PET-OMat-S (machine-learned potential) predicts that a freestanding sheet of WMoS2Te2 (+2% biaxial strain in its plane) has a strain energy Es of 9.322 meV/atom and a mean in-plane 2D stress (positive = tensile) of 2.162 N/m.
PBEsol predicts that YTaO4 (No. 4) (+1.6% biaxial strain in the (001) plane) has a longest Y–X distance (X = first-shell neighbor) of 2.449 Å and a strain perpendicular to the (001) plane of -1.429 %.